| formula | space group | theory | result |
|---|---|---|---|
| Nb15Al | Pm-3m, #221 | r2SCAN | ρ 8.255 g/cm^3; mean nearest-neighbour (NN) spacing 2.840 angstrom; a 6.587 angstrom; mean bond length between the Al site and its 14 nearest neighbours 3.055 angstrom |
| Pd5Au | P4/mmm | PBEsol | DOS near EF (about ±0.2 eV) 1.781 states/eV per atom |
| RbLi3S2 | C2/m, #12 | EV93 | me* 0.42 m₀ |
| Ti2TaNbNi2Si10 | I4/mmm | PBEsol | V/N 13.8 Å3/atom |